First-principles data

## gas-phase protolysis Pt(MeCp)(CH3)3 + HCl → Pt(MeCp)(CH3)2Cl + CH4
ωB97X-D3(BJ) results
TS entropy at 298 K and 1 bar relative to separated reactants (singlet pathway, step 2 of 2): -155.0 J/(mol K)
ΔZPVE (TS minus isolated reactants, singlet PES, step 2 of 2): 12.3 kJ mol⁻¹

## amorphous InGaZnO₄ with a low mass density of 5.53 g cm⁻³, O atom (bonded to 1 Ga and 2 Zn; to 1 Ga and 3 Zn without the defect; 2.96 Å from the defect) at interstitial H (charge -1; as a hydroxyl; nearest metals Ga at 2.3 Å, Zn at 2.4 Å, Zn at 2.7 Å, Ga at 2.8 Å and In at 2.9 Å)
HSE06 on r2SCAN geometries results
remark: such values missed their lab check; a learned potential made the glass; metals trap two of the electrons, and in HSE06 such forms are almost never as stable as charge +1
¹⁷O QCC (C_Q): 4.86 MHz

## Li3In2 (R-3m), r2SCAN structure
LAK + Boltzmann transport with a constant mean free path results
remark: the same calculation in r2SCAN missed its lab check
low-field ordinary Hall constant at 295 K for a field applied along the a direction (positive if hole-like): 2.63 ×10⁻¹⁰ m³/C
low-field ordinary Hall coefficient R_H at 295 K for B ∥ c: 5.70 ×10⁻¹⁰ m³/C
directionally averaged low-field Hall coefficient R_0 at T = 295 K: 3.65 ×10⁻¹⁰ m³/C

## planar-constrained hexagonal h-AlN with 16.7% of the cations replaced by Y, zero pressure, one Al₄₀Y₈N₄₈ SQS
r2SCAN+rVV10 results
mean Bader charge on Al atoms: 2.51 e
mean Bader charge on Y atoms: 1.96 e
mean Bader charge on N atoms: -2.42 e

## LuRuB₄ (Pbam), crystal structure from r2SCAN, cell edges c, a, b in order of increasing length
PBEsol + Boltzmann transport with a constant relaxation time results
remark: the same calculation in r2SCAN missed its lab check on Hall coefficients for a constant mean free path
low-field ordinary Hall constant at 295 K for a field applied along the a direction (positive if hole-like): -4.11 ×10⁻¹⁰ m³/C
initial slope dρ_H/dB of the ordinary Hall resistivity for B ∥ b at 295 K (negative if electron-like): -4.53 ×10⁻¹⁰ m³/C
low-field ordinary Hall coefficient R_H at 295 K for B ∥ c: -10.7 ×10⁻¹⁰ m³/C
directionally averaged low-field Hall coefficient R_0 at T = 295 K: -6.46 ×10⁻¹⁰ m³/C

## amorphous In-Ga oxide (In:Ga = 1:1), O atom (bonded to 1 In and 2 Ga at 1.83 to 2.12 Å), defect-free, quenched sample 4
DFT (r2SCAN) results
remark: such values missed their lab check; a learned potential made the glass
¹⁷O QCC (C_Q): 6.09 MHz
asymmetry parameter of the nuclear quadrupole interaction: 0.40

## copper cluster (n = 4) on a monolayer MoTe₂ support, lowest-energy isomer identified, without surface reaction
DFT (PBEsol) results
remark: the same calculation in r2SCAN+rVV10 missed its lab check
E_b/n relative to isolated adatoms (positive = attractive): 0.66 eV
binding energy of one atom to the rest of the adsorbed cluster, relative to an isolated adatom (positive if bound): 1.07 eV
energy per atom relative to the bulk metal: 1.67 eV
per-atom atomisation energy of the adsorbed cluster into gas-phase atoms, leaving the clean slab: 2.41 eV
dissociation energy into adsorbed 2-atom and 2-atom clusters: 1.24 eV

## gaseous TiCpBr2⁺, singlet, cation of: dibromo(cyclopentadienyl)titanium
ωB97X-D3(BJ) results
shortest centre–ligand Ti–C bond distance: 2.275 Å
longest Ti–C distance from the central atom to a ligand: 2.306 Å
center-to-ligand Ti-Br separation: 2.286 Å
angle between two Ti–Br bonds: 115 degrees
θ_min(Br–Ti–Cp): 122 degrees
θ_max(Br–Ti–Cp): 123 degrees

## delafossite CoPtO₂, crystal structure from r2SCAN
HSE06 + Boltzmann transport with a constant mean free path results
remark: not checked against measurements
Δρ_⊥/ρ_0 (orbital, averaged over three axes, Bλ = 100 T·nm): 0.18 %
Δρ_⊥/ρ_0 (orbital, averaged over three axes, Bλ = 1000 T·nm): 14 %
orbital Δρ/ρ (B ∥ I, three-axis average, Bℓ = 100 T nm): 0.023 %
orbital Δρ/ρ (B ∥ I, three-axis average, Bℓ = 1000 T nm): 0.69 %

## bare Ir(111), inhibitor layer of aniline (bound by aniline → aniline*), 1.59 nm² cell
rev-vdW-DF2//r2SCAN+rVV10 results
remark: r2SCAN+rVV10 missed its lab check on layers' densities and losses; one more molecule would fit
differential reaction energy per molecule between coverages of 0.6 and 1.3 nm⁻²: -1.97 eV
differential reaction energy per molecule between coverages of 1.3 and 1.9 nm⁻²: -1.21 eV

## the aqueous equilibrium [AlCl(H2O)5]²⁺ + Cl⁻ ⇌ [AlCl2(H2O)4]⁺ + H2O
ωB97M-V/SMD//B3LYP-D4 with 12 explicit outer waters plus a DLPNO-CCSD(T) correction found without them results
remark: the same calculation in ωB97M-V/SMD missed its lab check; the method's mean absolute error on like measurements is 2.3 log units; a structure keeps a stray imaginary mode
log10 K_assoc at T = 25 °C: -4.8

## amorphous Si3N4 with 4.3 NH2 and 4.3 NH per nm², reaction [C2H3O2]* + HfCp(NMe2)3 → NMe2* + [C2H3O2]Hf(C5H5)(NMe2)2 (HfCp(NMe2)3 = (cyclopentadienyl)tris(dimethylamido)hafnium) at a full inhibitor layer of acetic acid (bound by AcOH + NH2* → C2H3O2* + NH3; 4.3 per nm²), 1.16 nm² cell, gas at 10 Pa
transition-state theory on ωB97M-V//r2SCAN+rVV10 results
remark: not checked against measurements; a higher saddle may lie on the way; its edge-sharing tetrahedra may be unusually reactive; one patch of a glass that a learned potential made; the slab has a lower form; with estimated vibrations
log10 of the net rate per site in s⁻¹ at 150 °C, ignoring competing reactions: -29.4
log10 of the net rate per site in s⁻¹ at 250 °C, ignoring competing reactions: -24.6
log10 of the net rate per site in s⁻¹ at 350 °C, ignoring competing reactions: -21.3

## gas-phase dissociative ionization e⁻ + Sb(NMe2) → Sb⁺ + NMe2 + 2 e⁻
PBE0-D3(BJ)//ωB97X-D3(BJ) results
remark: not checked against measurements; a ground state's spin is unsure; an atom's spin-orbit lowering may be too small
0 K thermochemical threshold energy: 10.59 eV

## CaCu5-type YCu₅, crystal structure from r2SCAN
LAK results
Sharvin conductance per unit area through the (0001) plane: 0.979 ×10¹⁵ S/m²
Sharvin conductance per unit area through the (101̄0) plane: 0.596 ×10¹⁵ S/m²
Sharvin conductance per unit area through the (112̄0) plane: 0.628 ×10¹⁵ S/m²
Sharvin conductance per unit area through the (101̄1) plane: 0.888 ×10¹⁵ S/m²

## reaction Al(Cp)* → Al* + (Cp)* on Al/Co-terminated CoAl(110)
harmonic transition-state theory on r2SCAN+rVV10//rev-vdW-DF2 results
remark: the same calculation in rev-vdW-DF2 missed its lab check on barriers; the slab's lower magnetic state isn't used
lg(k_fwd/s⁻¹) at 200 °C: 1.1
lg(k_fwd/s⁻¹) at 300 °C: 3.0
lg(k_fwd/s⁻¹) at 400 °C: 4.3
300 °C reverse rate constant per site at unit coverages, log10(k/s⁻¹): 7.0
base-10 logarithm of the reactive sticking coefficient at 300 °C: 0.0

## Cu (Fm3̄m), Ru_Cu at the unstable stacking fault along the 1/6[112̄] slip path on (111)
DFT (r2SCAN) results
Bader charge of Ru at the site nearest the fault plane: -0.24 e
d_min(Ru–X) at the site nearest the fault plane, X = any neighboring atom: 2.506 Å
Bader charge of Ru far from the fault: -0.24 e
shortest bond length of Ru in the bulk-like region away from the fault: 2.556 Å
relaxation volume at a bulk-like site far from the fault plane: 3.0 Å^3